compound  space group  functional  formation energy [eV per atom]
triclinic C16H28O2S2Si4  P-1  r2SCAN+rVV10  -0.30
orthorhombic Y2Ni4Ga3  Cmce  DFT-r2SCAN  -0.55
orthorhombic Sr3YMn2O8  Amm2  r2SCAN+U  -2.89
tetragonal ordered MgIn0.5Al0.5  P4/mmm  DFT-r2SCAN  -0.05
monoclinic CoMnSeO6  C2/c  r2SCAN+U  -1.17
tetragonal V4Cr3Rh  P4/mmm  DFT-r2SCAN  -0.16
orthorhombic SrLaAgTe2Se  Cmcm  r2SCAN+rVV10  -1.59
hexagonal Pd6InSb  P-6m2  DFT-r2SCAN  -0.44